Computed values

A neutral Ge antisite on the C site in Ge₅Si₂C in Pm, #6 (32-atom cell, from the pure elements) was studied in HSE06 (remark: doubtful: it includes the strain energy of another functional's geometry), where its formation energy equals -2.6 eV.

Within PBEsol, a neutral Se vacancy (site 1 of 3) in La6CuSe5 in C2/m (36-atom cell, from the pure elements) is found to have a formation energy of 4.7 eV.

A neutral As antisite on the In site (site 2 of 4) in In₈As₇Sb in R3, #146 (32-atom cell, from the pure elements) was studied in HSE06 (remark: doubtful: it includes the strain energy of another functional's geometry), where its formation energy equals 1.0 eV.

A neutral Se vacancy (site 2 of 6) in MgCd2Zn3Se6 in P3m1 (36-atom cell, from the pure elements) was studied in HSE06 (remark: doubtful: it includes the strain energy of another functional's geometry), where its formation energy equals 2.6 eV.

A neutral Ge vacancy (next to 2 Ge and 2 Si) in Ge3Si2 in I41/amd (30-atom cell, Si-rich) was studied in HSE06 (remark: doubtful: it includes the strain energy of another functional's geometry), where its formation energy equals 3.4 eV.

A neutral B interstitial in Co₆BSi₂ in P-62m, #189 (27-atom cell, from the pure elements) was studied in r2SCAN, where its formation energy equals 1.7 eV.

Neutral H in an interstitial position in In₂NP in P3m1, #156 (32-atom cell, from the pure elements) was studied in HSE06 (remark: doubtful: it includes the strain energy of another functional's geometry), where its formation energy equals -0.2 eV.

A neutral Ru antisite on the Lu site in Lu₄Ru₇Ge₆ in Im-3m, #229 (34-atom cell, from the pure elements) was studied in PBEsol, where its formation energy equals 2.9 eV.

Within PET-OMat-S (machine-learned potential), the neutral Ni vacancy in MgRh₄NiIn₂ in P4/mmm, #123 (32-atom cell, from the pure elements) is found to have a formation energy of 1.2 eV.

Within HSE06, the neutral Ru vacancy in LaRuGe in P4/nmm, #129 (24-atom cell, from the pure elements) (remark: doubtful: it includes the strain energy of another functional's geometry) is found to have a formation energy of 1.8 eV.

Within r2SCAN+rVV10, the neutral O vacancy (next to 1 Pd) in Ra₂PdO₃ in Immm, #71 (30-atom cell, from the pure elements) (remark: doubtful: it includes the strain energy of another functional's geometry) is found to have a formation energy of 3.7 eV.

Within HSE06, a neutral Sn vacancy in Si5Ge4Sn in C2 (40-atom cell, from the pure elements) (remark: doubtful: it includes the strain energy of another functional's geometry) is found to have a formation energy of 3.9 eV.

Within r2SCAN, a neutral Ga antisite on the As site in NaGaAs in C2/m, #12 (36-atom cell, from the pure elements) is found to have a formation energy of 2.2 eV.

The neutral Ge vacancy (site 3 of 3) in Mo₂Ge₃ in C2/m, #12 (30-atom cell, Mo-rich) was studied in r2SCAN+D3(BJ) (remark: doubtful: it includes the strain energy of another functional's geometry), where its formation energy equals 2.9 eV.

Within HSE06, the neutral Pb vacancy (site 2 of 3) in Pb₃SnSe₃Te in P4mm, #99 (32-atom cell, from the pure elements) (remark: doubtful: it includes the strain energy of another functional's geometry) is found to have a formation energy of 1.3 eV.

A neutral Al antisite on the Si site in RuRhAlSi in F-43m, #216 (32-atom cell, from the pure elements) was studied in mBEEF (remark: doubtful: it includes the strain energy of another functional's geometry), where its formation energy equals -1.5 eV.

A neutral Sn interstitial in ZrTi6Sn4 in R-3m (33-atom cell, from the pure elements) was studied in r2SCAN+D3(BJ)-ATM, where its formation energy equals 3.5 eV.

Within optB88-vdW, a neutral vanadium antisite on the Ti site (12-fold site) in TiVCSi in Pmm2, #25 (32-atom cell, from the pure elements) (remark: doubtful: it includes the strain energy of another functional's geometry) is found to have a formation energy of 0.4 eV.

Within HSE06, a neutral Zr-on-Ni antisite in ScZrNi2 in Fm-3m (32-atom cell, from the pure elements) (remark: doubtful: it includes the strain energy of another functional's geometry) is found to have a formation energy of 3.3 eV.

Within PBEsol, a neutral Ta antisite on the Ni site in TaNi₃ in P6₃/mmc, #194 (24-atom cell, Ni-rich) is found to have a formation energy of 3.4 eV.

The neutral Cd vacancy (next to 4 Te) in Cd₂Hg₂STe₃ in P3m1, #156 (32-atom cell, from the pure elements) was studied in PBEsol (remark: doubtful), where its formation energy equals 2.0 eV.

Within SevenNet-l3i5 (machine-learned potential), a neutral Ni antisite on the Au site in Ni₂AuSn₂ in P3m1, #156 (30-atom cell, from the pure elements) is found to have a formation energy of -0.2 eV.

Within r2SCAN, the neutral Se vacancy (next to 2 Cu) in a sheet of Cu₂Sb₂Se₅ (36-atom cell, from the pure elements) is found to have a formation energy of 0.4 eV.

Within HSE06, a neutral Se-on-S antisite (site 1 of 2) in Y4AgSeS2 in P2/m (32-atom cell, from the pure elements) (remark: doubtful: it includes the strain energy of another functional's geometry) is found to have a formation energy of 0.4 eV.

A neutral Zr antisite on the Ir site in CaZrIr₂ in P4/mmm, #123 (32-atom cell, from the pure elements) was studied in HSE06 (remark: doubtful: it includes the strain energy of another functional's geometry), where its formation energy equals 2.8 eV.

A neutral Zn interstitial in BaSi2 in P6/mmm (36-atom cell, Ba-rich) was studied in r2SCAN+SOC (remark: doubtful: it includes the strain energy of another functional's geometry), where its formation energy equals 2.6 eV.

The neutral Sr vacancy (next to 3 La, 12 Pt and 1 Sr) in Sr₃LaPt₈ in Cm, #8 (36-atom cell, from the pure elements) was studied in HSE06 (remark: doubtful: it includes the strain energy of another functional's geometry), where its formation energy equals 1.3 eV.

The neutral W vacancy (site 2 of 3) in VW₃N₄ in Pmm2, #25 (32-atom cell, from the pure elements) was studied in PBEsol, where its formation energy equals -1.6 eV.

A neutral La-on-Pt antisite (site 4 of 4) in CaLa3Pt8 in R3m (48-atom cell, from the pure elements) was studied in rev-vdW-DF2 (remark: doubtful: it includes the strain energy of another functional's geometry), where its formation energy equals 3.0 eV.

Within LAK, a neutral Mo antisite on the W site (next to 9 Co, 1 Mo and 2 W) in W₂MoCo₃ in Pmm2, #25 (36-atom cell, from the pure elements) (remark: doubtful: it includes the strain energy of another functional's geometry) is found to have a formation energy of 0.0 eV.

Within HSE06, a neutral Na antisite on the Mg site in KNaMg₂P₂ in P4mm, #99 (24-atom cell, from the pure elements) (remark: doubtful: it includes the strain energy of another functional's geometry) is found to have a formation energy of 2.2 eV.

The neutral N vacancy in Zr₄GaSnN₂ in P-6m2, #187 (32-atom cell, from the pure elements) was studied in r2SCAN (remark: doubtful), where its formation energy equals 4.4 eV.